We ran r²SCAN+rVV10 on Y/H co-doped HfO2 (antipolar o-phase, Pbca, 3.12% Y on cation sites, 1.56% H on anion sites) (relaxed lattice parameters and positions (zero stress), one Hf31YO63H SQS, no configurational averaging) (remark: not checked against measurements) and found that its energy relative to the polar Pca21 phase is -17.2 meV per formula unit.